DFT results

the gas-phase dissociation AsCl2(NCO)⁻ → AsCl(NCO) + Cl⁻ by ωB97M-V//ωB97X-D3(BJ) (remark: not checked against measurements) → dissociation energy at 0 K 1.45 eV
GeCl$_{2}$(OH)$_{2}$⁺ → GeCl$_{2}$(OH)⁺ + OH (gas phase) by ωB97M-V//ωB97X-D3(BJ) (remark: not checked against measurements) → dissociation energy at 0 K 1.30 eV
gas-phase dissociation ZnEt(iBu)⁺ → ZnEt + iBu⁺ (rearranged) by ωB97M-V//ωB97X-D3(BJ) (remark: not checked against measurements) → dissociation energy at 0 K 1.22 eV
dissociation of gaseous SnH$_{3}$(SiH$_{3}$)⁻ into SnH$_{3}$⁻ and SiH$_{3}$ by ωB97M-V//ωB97X-D3(BJ) (remark: not checked against measurements; the ion is at best metastable) → dissociation energy at 0 K 0.94 eV